Simulation summary

OH-terminated amorphous Ta2O5 (4.7 OH nm⁻²), reaction O-H* + Mo(MeCp)(CO)2(NO) → O-Mo(CO)2(NO)* + MeCpH (Mo(MeCp)(CO)2(NO) = dicarbonyl(methylcyclopentadienyl)(nitrosyl)molybdenum), 1.27 nm² cell / r2SCAN+rVV10 (remark: this method missed its lab check on barriers; one patch of a glass that a learned potential made; the slab has a lower form) / activation barrier (from the adsorbed state) 1.28 eV / transition-state energy (relative to the separated reactants) -0.02 eV
Ge(100)-(2×1), with one H on each dimer atom, reaction Ge-H* + SiHCl3 → Ge-SiHCl2* + HCl, 1.28 nm² cell / r2SCAN+rVV10 (remark: this method missed its lab check on barriers) / activation barrier (from the adsorbed state) 1.73 eV / transition-state energy (relative to the separated reactants) 1.41 eV